- AlN, B–Ca complex (BAl–CaAl), charge -1, Cs symmetry, local vibrational mode: the highest of 3, mainly a stretch of N-B: RPBE at r2SCAN's lattice wave number within the harmonic approximation 1093 1/cm
- OH-terminated α-cristobalite SiO2(101) with 4.9 OH nm⁻² as single silanols, reaction O-H* + BCl3 + MeNH2 → O-BCl2* + MeNH2·HCl (first ligand exchange), calculated in a cell of 1.63 square nanometers: r2SCAN+rVV10 (remark: this method missed its lab check on barriers; a barrierless path may exist; a higher saddle may lie on the way; the saddle covers only a later part of the step) forward barrier relative to the initial state of the path 0.19 eV, ETS relative to the separated reactants -2.48 eV, overall barrier Eb (biggest climb from any state to a downstream state, up to and including desorption) 1.43 eV